| Formula | Space group | Functional | Result | experiment |
|---|---|---|---|---|
| monoclinic GaAlO<sub>3</sub> | - | r2SCAN meta-GGA | calculated density 4.89 g/cc; energy above the convex hull of competing phases 2 meV/atom; energy of cohesion 5.69 eV atom⁻¹ | - |
| Pd<sub>3</sub>CuH<sub>2</sub> | No. 166 | r2SCAN meta-GGA | calculated density 10.36 g/cc; energy of cohesion 3.53 eV atom⁻¹; density of states at the Fermi energy 0.254 per eV per atom | - |
| ErOCl | P63mc | r2SCAN+rVV10 | calculated density 6.55 g/cc; energy above the convex hull of competing phases -113 meV/atom | - |
| KOH | No. 36 | r2SCAN meta-GGA | calculated density 2.29 g/cc; energy above the convex hull of competing phases -184 meV/atom; energy of cohesion 3.45 eV atom⁻¹ | KOH (P21/m): cohesive energy = 980.82 kJ/mol (enthalpy of atomisation at 298.15 K); KOH (α, P21/m): density = 2.12 g/cm³ (298 K) |